Within r2SCAN meta-GGA, Ag on Si's site in zinc-blende SiGe (F-43m) (an ordered alloy, net spin 2 μB at charge -1 and 1 μB at charge -2) (remark: the spin is unsure; such values missed their lab check) is found to have a 0 K emission peak width (FWHM) for capture of a VBM hole by the -2 charge state of 0.06 eV.
the reaction Ti(C6H6)2(g) + 4 SiH2I2(g) → TiSi2(s) + 2 C6H6(g) + 2 SiI4(g) + 4 H2(g) was studied in CCSD(T) with measured sublimation enthalpies and rev-vdW-DF2's formation energy of the solid, where its ΔH(298 K) of reaction equals -1.99 eV.
anatase TiO2:Ga,V (1 Ga and 1 V at Ti sites, 16-formula-unit cell) (energetically most favorable arrangement found, stress-free cell (P1), referred to ideal anatase axes with a ≤ b, mechanically clamped single-domain response at 0 K) was studied in GGA-PBEsol (remark: the same calculation in r2SCAN+rVV10 missed its lab check; the cell is polar, so this may be a frozen ferroelectric's response), where its dielectric constant along a between fields of ±1 MV/cm equals 58.8, its induced polarization P_ind (1 MV/cm, E ∥ a, stiffer sense) equals 4.82 μC/cm2, its energy storage density at 1 MV/cm along the a axis, in the stiffer sense equals 2.37 J/cm³, its P(1 MV/cm) − P(0) along a in the softer sense equals 5.42 μC/cm2 and its ESD at 1 MV/cm along a (softer bias polarity) equals 2.82 J/cm³.
Within ωB97X-D3(BJ), the gas-phase adduct of SnCl4 with CH3CH2OH preceding protonolysis to Sn(CH3CH2O)Cl3 and HCl (spin multiplicity 1) is found to have a r(H–Cl) for the bond made in the reaction of 2.68 angstrom and a Mayer bond order of the new H–Cl bond made by the reaction of 0.00.